When Au1 Ir1 S2 (space group R-3m) is calculated with optB88-vdW, the cell volume per atom is 19.7 Å³ per atom.
We ran DFT (PBEsol) on Au1 Lu1 Ni4 (space group F-43m) (in the unit cell of HfNi4Au) and found that its softest optical mode frequency at q = 0 (negative if unstable) is 122.8 cm-1.
We ran DFT (r2SCAN) on TaRh2 (space group Cmcm) (-1.2% biaxial strain in the (010) plane) and found that its cell parameter a is 3.756 Å, its length of lattice vector b is 12.20 Å, its length of lattice vector c is 3.885 Å, its ρ is 14.43 g/cc, its mean nearest-neighbour distance is 2.657 Å and its shortest Ta nearest-neighbour distance is 2.630 Å.
When Cu2 Ga1 Mg1 (space group P4/mmm) (shear strain of +3.6% between the [100] and [001] directions) is calculated with DFT (PBEsol) (remark: without LO-TO splitting), the highest-frequency Γ mode without LO–TO splitting is 312 cm-1.